{"formula": "Y2BiTe", "sg": "R-3m, rhombohedral", "case": "(11-20) surface, 6.6 Å thick", "xc": "hybrid DFT (HSE06)", "calculated E_g [eV]": 0.00}
{"formula": "Ti2CoNiGe2", "sg": "Pmc21", "xc": "DFT-PBEsol", "formation enthalpy [eV/atom]": -0.71}